[DFT (LDA)] iron monosilicide (F-43m, #216) (remark: doubtful): energy relative to the P213 phase = 1390 meV per atom
[HISS] TiPt (Pnma, #62) (remark: doubtful: it includes the strain energy of another functional's geometry): energy relative to the P213 phase = -166.2 meV per atom
[PET-OMat-S (machine-learned potential)] B2 cobalt monoaluminide: energy relative to the P213 phase = -188.7 meV per atom
[DFT (LDA)] NiGe (P63/mmc) (remark: doubtful: it includes the strain energy of another functional's geometry): energy relative to the P213 phase = -126.8 meV per atom
[PET-MAD-S 1.6 (machine-learned potential)] SnRh (Pm-3m, #221): energy relative to the P213 phase = 160.2 meV per atom